DFT results

formula & symmetry & theory & remark & energy of mixing from Mg2InBi and Cd2InBi in the P4/mmm structure [meV/atom] \\
\hline
MgCdInBi & Pmmm & DFT (LDA) & doubtful & -20.17 \\